Q: What does r2SCAN+rVV10 give for Bi₂Ta₅Te₂ (space group P4/mmm, tetragonal)?
A: The modulus of rigidity (G) is 34 GPa and the E is 86 GPa.

Q: What does r2SCAN+U+rVV10 give for Cu₂Si₂O₅ (space group C2, monoclinic)?
A: The modulus of rigidity (G) is 18 GPa and the E is 41 GPa.

Q: What does r2SCAN give for Ti₂Zr₃Ge₃ (space group P6₃/mcm, hexagonal)?
A: The modulus of rigidity (G) is 86 GPa and the E is 214 GPa.

Task: estimate the r2SCAN+U result for V₃ZnO₈ (space group Ima2, orthorhombic).
Answer: modulus of rigidity (G) 44 GPa and E 118 GPa